Formula  Space group  Functional  Remark  Mixing energy relative to Pb$_{2}$SnSSe$_{2}$ and Ge$_{2}$SnSSe$_{2}$ in the I4mm structure [meV per atom]
Ge1 Pb3 S2 Se4 Sn2  Amm2  B1WC  doubtful: it includes the strain energy of another functional's geometry  -1.593